We ran hybrid DFT (HSE06) on In on Si's site with added H near the interface of SiO2 on Si(001) (model 3) (3.4 Å into the Si from interface 1) (remark: one site in one model; the passivant doesn't stay bonded at the defect; its rebonding leaves an atom further out short of a bond; its depth differs with its charge; this method missed its lab check) and found that its isotropic part of the 29Si hyperfine tensor at the atom with the largest spin, charge state -1 is -235.7 MHz.
We ran DFT (r2SCAN) on N3≡Ga• + OH near the polar-face Si3N4/GaN interface (interface 1 (Si3N4 on Ga-polar GaN(0001)), 0.6 Å into the GaN) (remark: one site in one model; its depth differs with its charge; this method missed its lab check) and found that its equilibrium O-H bond length, charge state 0 is 0.979 angstrom, its harmonic wavenumber of the O-H stretching vibration for charge state 0 is 3366 cm-1, its anharmonic oxygen-hydrogen stretching wavenumber, charge 0 is 3075 cm-1, its harmonic O–D stretching frequency, charge state 0 is 2450 cm-1 and its anharmonic O-deuterium stretching vibrational frequency in the 0 charge state is 2297 cm-1.
We ran DFT (r2SCAN) on Cr at the Cu(111)/bcc Ta(110) coincidence interface (solute substituted into the most open Cu site, one per 0.78 nm², 14:10 surface cells matched, rotation angle 10.2°, Ta strains 3.1% and -2.7%) (remark: not checked against measurements; an idealized interface, with no sites tried inside the Ta) and found that its impurity segregation energy with respect to the substitutional position in bulk Cu (negative = attractive) is -0.23 eV.
When an O atom (bonded to 4 Zn; 3.58 Å from the defect) at interstitial H (charge +1; as a hydroxyl; nearest metals Zn at 2.4 Å, Zn at 2.4 Å, Zn at 2.5 Å, Zn at 2.5 Å and In at 3.0 Å) in amorphous In-Zn oxide (In:Zn = 1:3) is calculated with HSE06 on r2SCAN geometries (remark: such values missed their lab check; a learned potential made the glass; includes a lasting rearrangement of the glass), the ¹⁷O quadrupolar coupling constant C_Q is -1.54 MHz.
We ran DFT (r2SCAN) on a Ga atom (with a share of the trapped electrons; neighbours O at 1.87, 1.90 and 1.91 Å; nearest metal Ga at 2.41 Å; 2.29 Å from the defect) at interstitial H (charge -1; as a hydroxyl; nearest metals Ga at 2.3 Å, Zn at 2.5 Å, Ga at 2.7 Å, Zn at 2.8 Å and Ga at 2.9 Å) in amorphous Ga-Zn oxide (Ga:Zn = 2:1) (remark: such values missed their lab check; a learned potential made the glass; metals trap two of the electrons) and found that its quadrupole interaction constant C_Q of the ⁷¹Ga nucleus is -25.1 MHz and its quadrupole asymmetry parameter η is 0.37.
When an unsupported 1.14-nm-thick nanosheet with (110) faces, made of copper (Cu) (#225) (9-atomic-layer slab, ordered N adsorption on the top side at a coverage of 5.5 × 10¹⁴ atoms/cm²) is calculated with PBEsol on rescaled r2SCAN geometries (remark: not checked against measurements), the adsorption energy per N atom relative to ½ N2 (negative = bound, no ZPE) is 0.91 eV.
When a recoiling S atom in WS2 (2H polytype, bonded to 3 W, 150-atom cell at 0 K, at r2SCAN+rVV10's lattice, kicked along [0.7 0.3 -1 0.48], 31° from pointing at a bonded neighbour, on a line that passes 0.8 Å from the S atom 4.4 Å ahead, one trajectory after a recoil of 56.3 eV) is calculated with RPBE on r2SCAN geometries (remark: not checked against measurements), the maximum potential energy along the trajectory relative to the perfect crystal is 39.67 eV.
We ran r2SCAN with HSE06 band edges on interstitial Ar in Al7BN8 (Cm) (an ordered alloy) (remark: the carriers may be the host's own; a lower state may be missing; the host's gap may be too narrow) and found that its (0/-) thermodynamic transition level above the valence band edge is 3.83 eV, its (0/-) thermodynamic transition level below the conduction band edge is 1.25 eV, its (-/2-) thermodynamic transition level above the valence band edge is 4.20 eV and its (-/2-) thermodynamic transition level below the conduction band edge is 0.89 eV.
When an adlayer of acac on Al/Cu-terminated η2-CuAl(001) (axes b < c < a) (1.48 nm² cell, acac: acetylacetonate) is calculated with rev-vdW-DF2 (remark: not checked against measurements; may be far too high, as forms that rebuild the surface were set aside), the average formation energy ΔE_form per adsorbed species at 4.7 adsorbates/nm², with gaseous CH4, H2O and H2 as references is 4.13 eV.
When near-interface Zn_Al in an a-Al2O3/a-InGaZn4O7 stack (5-coordinated site (all O) in amorphous Al2O3, 0.9 Å away from interface 2) is calculated with hybrid DFT (HSE06) (remark: one site in one model; the glass itself may hold the carrier; not converged with the cell's size; this method missed its lab check), the (0/-1) charge transition level above the a-InGaZn4O7 VBM is 0.98 eV, the thermodynamic transition level (0/-1), energy below the conduction band minimum of amorphous InGaZn4O7 is 1.49 eV, the (0/-1) charge transition level above the a-Al2O3 VBM is 1.03 eV and the thermodynamic transition level (0/-1), energy below the conduction band minimum of amorphous Al2O3 is 4.41 eV.
We ran r2SCAN on HSE06 geometries on a N interstitial paired with Zr replacing Hf in monoclinic hafnium oxide (charge +2, spin 1/2, about C1 symmetry, nucleus: Zr with 7 O at 2.07 to 2.29 Å and 1 N at 2.40 Å, part of the defect, 2.4 Å from the atom with the most spin) (remark: the isotropic part is numerically unsure by about 3 MHz; the isotropic part lacks core polarization; in a test radical the isotropic part was over 25% off the all-electron value) and found that its isotropic hyperfine parameter a for zirconium-91 is 6.19 MHz.
When the reaction Si-CH3 + CH3OH → Si-OCH3 + CH4 of one molecule with one Si-CH3 bond in porous organosilicate glass (SiCOH) with two methyl groups to three Si (modelled as Si27C18O45H54) (at one 1.84 Å bond picked as typical, with the attacked Si bonded to 3 O and 1 C, and the leaving C to 3 H and 1 Si at angles of 111°, 111° and 111° to the bond) is calculated with transition-state theory on r2SCAN+rVV10 (remark: not checked against measurements; the glass is a bond-switching model; no tunnelling or back reaction), the common logarithm of the preexponential factor A in s⁻¹ (T = 25 °C, zero-point contribution included) is 13.5, the decadic logarithm of the rate coefficient in s⁻¹ for a molecule in the site neighbouring the bond at 400 °C is -3.5, the log10 of the number of reactions per bond per second at 400 °C when equilibrated with the gas at 1 bar is -7.6, the common logarithm of the preexponential factor A in s⁻¹ (T = 400 °C, zero-point contribution included) is 12.4, the decadic logarithm of the rate coefficient in s⁻¹ for a molecule in the site neighbouring the bond at 900 °C is 2.9 and the log10 of the number of reactions per bond per second at 900 °C when equilibrated with the gas at 1 bar is -2.3.
When the band of the Si-H stretch of SiH bonded to four Si (one mode per cell) at the reacting site before the step H* + H* → H2(g) (at an adatom and the nearest rest atom (Si-H and Ge-H)) on otherwise clean Si(111)-2×2 with adatoms (computational cell 1.5 nm² in area) is calculated with rev-vdW-DF2 (remark: not checked against measurements), the infrared intensity per cell for polarization perpendicular to the surface is 63 km/mol.
We ran DFT (r2SCAN) on an O atom (bonded to 3 In and 1 Ga; 2.84 Å from the defect) at an O vacancy holding one H (charge -1; as H on metal; the missing O was bonded to 3 In; nearest metals In at 1.4 Å, In at 2.2 Å, In at 2.6 Å, In at 3.6 Å and Ga at 3.8 Å) in non-crystalline In–Ga–Zn oxide with [In]:[Ga]:[Zn] = 4:1:1 (remark: such values missed their lab check; a learned potential made the glass; metals trap two of the electrons, and in HSE06 such forms are almost never as stable as charge +1; includes a lasting rearrangement of the glass) and found that its ¹⁷O quadrupolar coupling constant C_Q is 2.30 MHz and its quadrupole asymmetry parameter η is 0.85.
When Te-site-doped ZnTe (F-43m) with 2.8×10²⁰ Br atoms per cm³ (1.56% of that sublattice) (periodic impurity array (q = 0), undoped r2SCAN+rVV10 latt. params., w/o SOC) is calculated with LAK on r2SCAN geometries (remark: the same calculation in HSE06 missed its lab check; the Fermi level is uncertain; the sampled k-points may miss some valleys), the E_F − E_V is 2.518 eV and the doping-induced increase in optical bandgap is 0.424 eV.
When the Σ41 (540)[001] symmetric tilt grain boundary in CsCl-type RhAl is calculated with DFT (r2SCAN) (remark: not checked against measurements; a lower structure may exist), the ideal fracture energy referenced to plain, relaxed crystal surfaces is 2.87 J m⁻².
When a C atom (bonded to 3 H and C) of intact adsorbed butanal on a-Si2N2O with 1.7 NH2/nm², 3.4 OH/nm² and 3.4 NH/nm² (adsorbed at an areal density of 0.85/nm²) is calculated with PBEsol ΔSCF on r2SCAN+rVV10 geometries (remark: not checked against measurements; one small patch, and a learned potential made the glass; the surface is metastable, as it has a lower form), the core-level C 1s binding-energy shift (relative to C bonded to 3 H and C in gaseous butanal) is -0.92 eV.
When an O atom (bonded to 4 Zn; 3.14 Å from the defect) at an O vacancy (charge 0; the missing O was bonded to 2 In and 2 Zn; nearest metals Zn at 1.7 Å, In at 1.9 Å, In at 2.3 Å, Zn at 2.3 Å and Zn at 2.9 Å) in In-Zn-O in the amorphous phase (In:Zn at. ratio 1:5) is calculated with DFT (r2SCAN) (remark: such values missed their lab check; a learned potential made the glass; it may ionize in a larger cell), the ¹⁷O quadrupolar coupling constant C_Q is 4.11 MHz and the quadrupole asymmetry parameter η is 0.85.
When Cl replacing C paired with antisite C on the Si sublattice in 4H-silicon carbide (4H polytype, charge +2, spin 1/2, on the hexagonal site of Si and the quasi-cubic site of C, about Cs symmetry, nucleus: C with 4 Si at 1.88 to 1.89 Å, 4.35 Å from the atom with the most spin, mean of 2 alike) is calculated with hybrid DFT (HSE06), the A(¹³C) principal value (smallest in magnitude) is 20.2 MHz, the intermediate-magnitude principal value of the ¹³C hyperfine tensor is 20.3 MHz, the principal ¹³C hyperfine coupling constant of largest magnitude is 24.8 MHz and the core-polarization correction to the ¹³C Fermi-contact hyperfine coupling is -1.03 MHz.
We ran DFT (r2SCAN) on Fe migration by the vacancy mechanism in HfB2 (P6/mmm) (on Hf's site, paired with a vacancy of Hf, rich limits set by the pure elements or spontaneous vacancies, ignoring other compounds) (remark: this method missed its lab check; may not be converged with the cell's size; an upper bound; diffusion in real samples may be far faster) and found that its E_a for diffusion, equilibrium c_v, Hf-rich is 9.77 eV and its E_a for diffusion, equilibrium c_v, B-rich is 6.56 eV.
When NH3* → NH2* + H* on Ru(10-15) with 2.4 Me-amd per nm² (1.69 nm² cell, Me-amd: N,N'-dimethylacetamidinate) is calculated with rev-vdW-DF2 (remark: this method missed its lab check on clean surfaces' barriers; any barrier to entering the layer is left out), the transition-state energy relative to the gas-phase reactant is 0.19 eV.
We ran DD-PBE0 on HSE06 geometries on a F interstitial paired with Mg replacing In in bixbyite indium oxide (#206) (charge -1, spin 1/2, on the In site with 6 O at a mean 2.18 Å, about C1 symmetry, nucleus: O with 3 In at 2.12 to 2.18 Å and 1 Mg at 2.19 Å, 2.61 Å from the atom with the most spin) (remark: a lower, rearranged state exists) and found that its ¹⁷O isotropic hyperfine coupling constant is -17.7 MHz, its ¹⁷O anisotropic hfi parameter (A∥ − a)/2 is -11.9 MHz, its electric quadrupole interaction constant eQV_zz/h of O-17 is 1.72 MHz and its Voronoi spin population of the atom is 0.068 electrons.
When Cl(i) diffusion in platinum dialuminide (PtAl2) (#225) (lowest-energy state has Cl occupying a Pt site with that Pt displaced, Cl2 partial pressure 1 bar, assuming dilute solution and no compound) is calculated with RPBE + harmonic transition-state theory on rescaled r2SCAN geometries and vibrations (remark: not checked against measurements; the lowest interstitial has a host atom off its site, which may take a high barrier to reach; in the undisturbed crystal it would dissolve less, bind to vacancies much more strongly and perhaps move faster; an unconverged hop may be higher; reaching this path from the most stable site may cost more), the log10 P (permeability in atoms/m/s, T = 100 °C) is -19.4, the log10 P (permeability in atoms/m/s, T = 400 °C) is -2.6 and the log10 P (permeability in atoms/m/s, T = 800 °C) is 5.2.
When an In atom (bonded to 6 O; 3.96 Å from the defect) at interstitial H (charge -1; as H on metal; nearest metals Zn at 1.7 Å, In at 1.9 Å, In at 2.2 Å, In at 2.8 Å and In at 3.2 Å) in non-crystalline In–Ga–Zn oxide with [In]:[Ga]:[Zn] = 3:1:2 is calculated with DFT (r2SCAN) (remark: not checked against measurements; a learned potential made the glass; usually not the lowest form at this charge; without the cell's charged background, about 0.2 eV higher per unit of positive charge; with the core hole its sign may differ), the initial-state In 1s binding energy relative to the average for indium in the defect-free film is -0.31 eV and the initial-state In 1s core-level shift (CLS) from the same atom's binding energy in the pristine structure is -0.27 eV.